Task: estimate the HISS+SOC result for In (indium metal) (space group R$\bar{3}$m, #166).
Answer: DOS near E$_F$ (about ±0.2 eV) 0.406 states/eV per atom and average band velocity magnitude at E$_F$ 13.01 10⁵ m/s

Q: What does MACE-MPA-0 (machine-learned potential) give for W3FeCo4 (space group I4/mmm) (on the lattice of Cr3FeCo4)?
A: The compression modulus is 549 GPa.

Task: estimate the PBEsol result for Cu$_2$GaTiS$_4$ (space group I$\bar{4}$, #82) (same cell size and shape as Cu$_2$GaAlS$_4$).
Answer: magnetic moment per atom 0.12 μB/atom

Q: What does MS-PBEl give for In3CuAl3Ge2 (space group P-62m)?
A: The calculated energy band gap is 0.00 eV.

Q: What does HSE06 give for Sc$_2$TaCo (space group Imm2, #44) (-1% isotropic strain within the (010) plane)?
A: The DOS near E$_F$ (about ±0.2 eV) is 0.460 states/eV per atom, the average band velocity magnitude at E$_F$ is 4.481 10⁵ m/s, the energy difference ΔE with respect to the unstrained lattice is 3.333 meV per atom and the direction-averaged in-plane stress σ$_{ip}$ (positive for tension) is -2.909 GPa.

Task: estimate the r2SCAN result for wurtzite magnesium monosulfide (input structure: wurtzite (B4)).
Answer: Debye temperature (elastic) 378.1 K

Q: What does HSE06+D3(BJ) give for C16H4F6P2Te2 (space group P-1)?
A: The calculated energy band gap is 1.60 eV.

Q: What does PBEsol give for DyCuNiGe2 (space group I-4m2)?
A: The cell length a is 4.007 Å, the length of lattice vector c is 9.987 Å, the ρ$_{calc}$ is 8.906 g/cm^3, the average nearest-neighbor distance is 2.512 Å, the minimum distance from Dy to its nearest neighbors is 3.091 Å and the maximum distance from Dy to its first-shell neighbors is 3.201 Å.

Task: estimate the r2SCAN result for HgZn$_3$SeTe$_3$ (space group Amm2, #38).
Answer: enthalpy of formation -0.48 eV per atom

Q: What does MACE-MPA-0 (machine-learned potential) give for Ag$_2$AuCu$_5$ (space group Amm2, #38)?
A: The volume per atom is 14.3 Å³/atom.

Task: estimate the rVV10 result for C$_{16}$H$_{10}$CdN$_4$O$_2$ (space group P$\bar{1}$, #2).
Answer: calculated energy band gap 2.35 eV

Q: What does HSE06 give for Pb$_3$Nb$_2$SnO$_9$ (space group P$\bar{3}$m1, #164)?
A: The enthalpy of formation is -1.72 eV per atom.